Calculated properties

GGA-PBEsol run on Hg1 Mg1 O2 in R-3m, #166 (remark: without LO-TO splitting) finished: highest zone-center phonon frequency = 669 cm-1
HSE run on Si1 Ti1 Zr1 in I4/mmm, #139 (remark: without LO-TO splitting) finished: highest zone-center phonon frequency = 344 cm-1